A neutral Al vacancy (next to 4 Al, 6 Co and 4 Cu) in Co3CuAl2 (P4mm) (24-atom cell) was studied in DFT-PBEsol, where its density of states within about 0.4 eV of the Fermi energy equals 0.919 states/eV per atom, its spin polarization near the Fermi level equals -30.10 % and its largest atomic spin magnetic moment equals 1.450 μ_B.
Substitutional P on the B site in AlB2-type TiB2 (1/16 substitution) was studied in MS-B86bl, where its density of states within about 0.4 eV of the Fermi energy equals 0.231 states/eV per atom.
Sn2GeTe4 (P-1, triclinic) was studied in r2SCAN+rVV10+SOC, where its density of states within about 0.4 eV of the Fermi energy equals 0.377 states/eV per atom.
Within DFT (r2SCAN), the Sr-Ag-Zn-Ga compound Sr2AgZn4Ga3 (P-4m2, tetragonal) is found to have a density of states within about 0.4 eV of the Fermi energy of 0.386 states/eV per atom.
Substitutional Pd on the Ir site in Ir-Al compound IrAl3 (P6_3/mmc, hexagonal) (5.56% Pd substitution) was studied in DFT (r2SCAN), where its density of states within about 0.4 eV of the Fermi energy equals 0.200 states/eV per atom.
Within DFT-PBEsol, a neutral Ni vacancy defect (site 1 of 5) in Mo-Fe-Ni compound MoFeNi14 (P4/mmm, tetragonal) (32-atom simulation cell) is found to have a density of states within about 0.4 eV of the Fermi energy of 1.276 states/eV per atom, a spin polarization near the Fermi level of -38.60 %, a net spin magnetisation per cell of 17.41 μ_B and a largest atomic spin magnetic moment of 2.979 μ_B.
P substituting for Se (site 1 of 2) in Pd3Se4 (R-3m) (1 in 16) was studied in HSE06+D3(BJ), where its density of states within about 0.4 eV of the Fermi energy equals 0.313 states/eV per atom.
the cadmium platinum silicide CdPtSi (Pnma, orthorhombic) was studied in r2SCAN+rVV10, where its density of states within about 0.4 eV of the Fermi energy equals 0.291 states/eV per atom.